{"formula": "MgSc2Au4In", "sg": "R-3m", "case": "(11-20) surface, 9.4 Å film", "xc": "DFT-HSE06", "work function [eV]": 3.98}
{"formula": "tetragonal TiRh8", "sg": "I4/mmm", "case": "(110) slab, film 22.8 angstroms in thickness", "xc": "N12", "work function [eV]": 4.57}
{"formula": "Co3AuSn2", "case": "(10-10) film, about 11 Å thick (on the ordered crystal's own axes), with Si for the outermost Sn", "xc": "DFT-HSE06", "remark": "doubtful", "work function [eV]": 4.54}
{"formula": "MgTaPt2", "case": "(110) thin film, about 12 Å thick, with indium in place of the outermost magnesium", "xc": "DFT-r2SCAN", "work function [eV]": 4.65}
{"formula": "hexagonal Sc3PtZn3Si2", "sg": "P-62m", "case": "(10-10) slab, film 16.9 angstroms in thickness", "xc": "DFT-r2SCAN", "work function [eV]": 3.35}
{"formula": "rhombohedral Mg3Au2Ag2", "sg": "R-3m", "case": "(0001) slab, film 13.4 angstroms in thickness", "xc": "r²SCAN+SOC", "work function [eV]": 3.79}
{"formula": "trigonal La2Pt3NiIn2", "sg": "P3m1", "case": "(11-20) slab, film 6.9 angstroms in thickness", "xc": "DFT-PBEsol", "work function [eV]": 3.47}
{"formula": "monoclinic Pt2Pd5", "sg": "C2/m", "case": "(001) slab, film 6.1 angstroms in thickness", "xc": "DFT-r2SCAN", "work function [eV]": 4.78}
{"formula": "Hf3RuPd2", "case": "(110) thin film, about 9 Å thick, with platinum in place of the outermost palladium", "xc": "BEEF-vdW", "work function [eV]": 4.22}
{"formula": "GeSbTe3", "case": "P replacing Sb in a sheet, substitution level 1/8", "xc": "vdW-DF-cx", "work function [eV]": 4.97}
{"formula": "tetragonal Mg5NiZn4", "sg": "P4/mmm", "case": "(110) slab, film 9.0 angstroms in thickness", "xc": "MS-PBEl", "remark": "doubtful: the cells may differ in a second way, such as a distortion that only some of them made, so their differences needn't come from the stated change", "work function [eV]": 3.81}
{"formula": "trigonal Ti6Pb2O", "sg": "P-3m1", "case": "(10-10) slab, film 5.1 angstroms in thickness", "xc": "DFT-PBEsol", "work function [eV]": 4.03}
{"formula": "tetragonal Sc2Cu2Bi", "sg": "P4/mbm", "case": "(101) slab, film 6.7 angstroms in thickness", "xc": "r²SCAN+SOC", "work function [eV]": 3.11}
{"formula": "orthorhombic PuNiC2", "sg": "Amm2", "case": "(010) slab, film 4.5 angstroms in thickness", "xc": "rVV10", "work function [eV]": 3.65}
{"formula": "NbPtSi", "sg": "Pnma", "case": "(001) surface, 11.0 Å film", "xc": "DFT-r2SCAN", "work function [eV]": 4.48}
{"formula": "orthorhombic CaCuP2", "sg": "Cmcm", "case": "(001) slab, film 12.8 angstroms in thickness", "xc": "TM", "remark": "doubtful: the cells may differ in a second way, such as a distortion that only some of them made, so their differences needn't come from the stated change", "work function [eV]": 3.89}
{"formula": "orthorhombic Sc3MnC3", "sg": "Cmcm", "case": "(001) slab, film 11.7 angstroms in thickness", "xc": "DFT-r2SCAN", "work function [eV]": 3.58}
{"formula": "tetragonal Pt4Ni", "sg": "I4/m", "case": "(110) slab, film 8.6 angstroms in thickness", "xc": "DFT-r2SCAN", "work function [eV]": 5.42}
{"formula": "TaRh", "case": "(001) thin film, ~11 Å thick ({0001} of the parent hexagonal lattice), outermost Rh replaced by Ir", "xc": "mBEEF", "work function [eV]": 4.58}
{"formula": "rhombohedral WPt5", "sg": "R32", "case": "(10-10) slab, film 6.9 angstroms in thickness", "xc": "DFT-r2SCAN", "work function [eV]": 5.18}
{"formula": "CaRuSn", "case": "(100) thin film, thickness: approx. 9 Å, indexing: ordered cell, substitution: Cd for outermost Ca", "xc": "DFT-HSE06", "remark": "doubtful: a label or description may not fit the structure that was computed", "work function [eV]": 4.31}
{"formula": "tetragonal RhCu4Al5", "sg": "P4/m", "case": "(110) slab, film 9.3 angstroms in thickness", "xc": "r²SCAN+rVV10", "work function [eV]": 4.33}
{"formula": "trigonal Ni2Ga2Al", "sg": "P-3m1", "case": "(11-20) slab, film 6.0 angstroms in thickness", "xc": "DFT (LDA)", "work function [eV]": 4.95}
{"formula": "rhombohedral In5Bi", "sg": "R32", "case": "(10-10) slab, film 6.6 angstroms in thickness", "xc": "r²SCAN+SOC", "remark": "doubtful: the cells may differ in a second way, such as a distortion that only some of them made, so their differences needn't come from the stated change", "work function [eV]": 3.97}